## LaF3(0001), top La atom (originally bonded to 9 F) carrying 1 I (the surface has 1 F fewer), 1.33 nm² cell
r2SCAN+rVV10 results
Bader charge of the La atom: 2.34 e
outward displacement of the La atom: 0.01 Å
length of the La atom's shortest bond to the surface: 2.41 Å
number of the La atom's remaining bonds to the surface: 8